First-principles data

We ran r2SCAN on an O atom (bonded to 1 In and 2 Ga; 2.65 Å from the defect) at an O vacancy holding one H (charge +1; as H on metal; the missing O was bonded to 1 In, 2 Ga and 1 Zn; nearest metals Ga at 2.0 Å, Ga at 2.2 Å, Zn at 2.2 Å, In at 2.6 Å and Ga at 2.9 Å) in amorphous In-Ga-Zn oxide (In:Ga:Zn = 2:3:1) (remark: such values missed their lab check; a learned potential made the glass; includes a lasting rearrangement of the glass) and found that its quadrupole coupling C_Q of ¹⁷O is 5.10 MHz and its field-gradient asymmetry η is 0.79.
When an O atom (bonded to 1 In and 2 Ga; 3.66 Å from the defect) at an O vacancy (charge 0; the missing O was bonded to 3 In; nearest metals In at 1.8 Å, In at 2.0 Å, In at 2.0 Å, Ga at 3.2 Å and In at 3.6 Å) in amorphous In-Ga-O with In:Ga = 1:1 is calculated with LAK on r2SCAN geometries (remark: such values missed their lab check; a learned potential made the glass), the quadrupole coupling C_Q of ¹⁷O is 4.29 MHz.
We ran LAK on r2SCAN geometries on an O atom (bonded to 2 Ga and 2 Zn; 3.49 Å from the defect) at an O vacancy (charge 0; the missing O was bonded to 1 Ga and 2 Zn; nearest metals Ga at 1.6 Å, Zn at 1.6 Å, Zn at 1.7 Å, Zn at 3.2 Å and Ga at 3.3 Å) in amorphous Ga-Zn oxide (Ga:Zn = 1:5) (remark: such values missed their lab check; a learned potential made the glass) and found that its quadrupole coupling C_Q of ¹⁷O is -1.88 MHz.
When an O atom (neighbours Ga at 1.83 Å (which has 4 O), Ga at 1.85 Å (4 O), In at 2.18 Å (5 O), In at 2.40 Å (6 O); 2.96 Å from the defect) at interstitial H (charge -1; as H on metal; nearest metals Ga at 1.6 Å, In at 2.9 Å, Zn at 2.9 Å, In at 3.1 Å and Zn at 3.1 Å) in amorphous InGaZnO4 of low density (4.75 g/cm³) is calculated with HSE06 on r2SCAN geometries (remark: such values missed their lab check; a learned potential made the glass; the structure isn't a minimum in HSE06; usually not the lowest form at this charge; includes a lasting rearrangement of the glass; the sign means little, as η is near 1), the quadrupole coupling C_Q of ¹⁷O is 2.60 MHz and the field-gradient asymmetry η is 0.91.